A freestanding sheet of GeSe (uniaxially strained by +0.75% along a shortest lattice vector) was studied in HSE06@PBE, where its computed direct gap Eg,dir equals 1.248 eV.

trigonal SnPt2S6 (space group P-31m) (under biaxial strain of +2% in the (0001) plane) was studied in GW (G₀W₀@PBE), where its computed direct gap Eg,dir equals 1.385 eV.

Within PBE0@PBE, trigonal HgBe3S3Se (space group P3m1) is found to have a computed direct gap Eg,dir of 1.722 eV.

cubic CsTlF3 (space group Fm-3m) (under biaxial strain of +2% in the (001) plane) was studied in HSE06@PBE, where its computed direct gap Eg,dir equals 3.485 eV.

Within PBEsol+D3(BJ), InGa3Se2S2 (space group P3m1) (at 3 GPa) is found to have a computed direct gap Eg,dir of 0.935 eV.

Within HSE06@PBE, orthorhombic SnGeO4 (space group Cmmm) (+0.75% shear, axes [100] and [001]) is found to have a computed direct gap Eg,dir of 2.775 eV.

orthorhombic ZnScAlO4 (space group Imma) (constrained to the ZnGaAlO4 lattice) was studied in HSE06, where its computed direct gap Eg,dir equals 5.715 eV.

Within HSE06@PBE, trigonal In2AlN3 (space group P-3m1) ([11-20] axis strained by +2.4%, remaining dimensions unchanged) is found to have a computed direct gap Eg,dir of 1.705 eV.